formula & space group & case & method & remark & result \\
\hline
tetragonal In5Ga2As7 & I-4m2 & neutral gallium-on-indium antisite defect (GaIn) (site 1 of 3), 28-atom supercell & r²SCAN & - & mean outward relaxation of the nearest neighbours around the defect -0.139 Å; largest displacement magnitude among host-lattice atoms 0.147 Å \\
tetragonal ZrMn2B2 & I4/mmm & - & SevenNet-0 (machine-learned potential) & - & wavenumber of the lowest-lying optical phonon at the Brillouin zone centre (negative if imaginary) 158.0 cm⁻¹ \\
Pt5Al & Cmmm & Ni substituting for Pt (site 1 of 3), 1 in 30 & r²SCAN & - & substitution energy -0.26 eV \\
trigonal RhPt2Ga2(11-20) & P-3m1 & 8.2 Å thick film & r²SCAN+SOC & - & E_surf 1.62 J/m^2 \\
tetragonal LaCoPdSb2 & P4/nmm & - & MACE-MPA-0 (machine-learned potential) & without LO-TO splitting & maximum zone-center phonon frequency (no LO-TO splitting) 220 cm⁻¹ \\
K2AgCoH6 & P-3m1 & (11-20) surface, 8.4 Å film & GGA-PBEsol & - & E_vac − E_CBM 2.46 eV \\
tetragonal GeC & P42/mnm & - & HSE & - & reciprocal of the direction-averaged inverse hole effective mass 0.585 m0 \\
Cs2AgCl & Cmcm & (001) surface, 9.8 Å film & GGA-PBEsol & - & ionization potential 2.08 eV \\
rhombohedral CaPtZn2(11-20) & R3m & 6.5 Å thick film & GGA-PBEsol & - & E_surf 1.06 J/m^2 \\
1T-PtTe2 & - & iron replacing platinum (FePt), on 1 of 9 sublattice sites & r²SCAN & - & DOS within ~0.4 eV of E_F 0.340 states/eV per atom \\
tetragonal Sc2ZrCo3 & P4/mmm & hafnium replacing scandium (HfSc), on 1 of 8 sublattice sites & PBEsol+DMFT & - & largest long-lived d-shell local moment in the paramagnetic state 0.397 μ_B; maximum instantaneous local moment of a d shell 1.474 μ_B \\
tetragonal Ti4ZnGa11 & P4mm & niobium replacing titanium (NbTi) (site 3 of 4), Nb doping level: 12.5% & r²SCAN+SOC & - & DOS within ~0.4 eV of E_F 0.281 states/eV per atom \\